compound; space group; system; theory; remark; result; experiment
YPtIn₄; Cmcm; -; the Boltzmann equation for a metal (r2SCAN, scaled by Ziman's formula, with PBEsol's spin-orbit correction); -; phonon-limited resistivity at 77 K by Ziman's formula in r2SCAN, with any correction for spin-orbit coupling 5.56 μΩ cm; -
SiS; Cmcm; -; HSE06+D3; relaxed again into space group Cmc2_1, with a volume 9% smaller than its try's; highest vibration at Γ, without the longitudinal shift, in HSE06 617 cm⁻¹; -
AlGe; F4̄3m; -; r2SCAN; -; formation energy 0.27 eV per atom; -
TaON; P2₁/c; temperature: 300; Boltzmann equation in PET-MAD, on a structure that the potential relaxed and DFT didn't; -; "mean lattice thermal conductivity at 300 K by the Boltzmann equation in a learned potential 22.06 W/(m K); lattice thermal conductivity in its best direction at 300 K by the Boltzmann equation in a learned potential 23.13 W/(m K); lattice thermal conductivity in its worst direction at 300 K by the Boltzmann equation in a learned potential 20.26 W/(m K); ratio of the best direction's lattice thermal conductivity to the worst's at 300 K by the Boltzmann equation in a learned potential 1.14; mean lattice thermal conductivity with one isotope of each element at 300 K by the Boltzmann equation in a learned potential 22.08 W/(m K); mean width of the phonons, as a share of their frequency, at 300 K by the Boltzmann equation in a learned potential 0.93 %"; -
gamma-nitrogen (N); -; -; rev-vdW-DF2; -; volume 21.9 Å³ per atom; -
Mn₃Al₅; I4/mmm; double counting: fixed, kelvin: 600, wavelength: 300; r2SCAN+DMFT at 600 K with a fixed double counting, paramagnetic, from the conductivity under 0.5 eV; -; plasma energy of the conductivity under 0.5 eV by DMFT 3.49 eV; -
Y₂RuCd; P4/mmm; -; r2SCAN+rVV10; -; volume 22.6 Å³ per atom; -
Nb₂Mn₃Ir; P6₃/mmc; -; r2SCAN; -; net magnetic moment 0.00 μB per atom; -
HgC₄F₆; P1̄; -; optB86b-vdW; -; formation energy -0.84 eV per atom; -
Mn; Im-3m; -; OFR2; -; "density 8.35 g/cm³; states at Fermi level 1.38 per eV per atom"; Mn (bcc): density = 7.43 g/cm³ (293 K)
Ag₃CuIn₄Te₈; P4̄; -; r2SCAN+rVV10; -; lattice thermal conductivity in its best direction at 300 K by the Boltzmann equation in r2SCAN 1.75 W/(m K); -
Sc₅Ge₄; Pnma; -; PBEsol; -; "density 4.98 g/cm³; energy above competing phases -5 meV/atom; states at Fermi level 0.62 per eV per atom"; -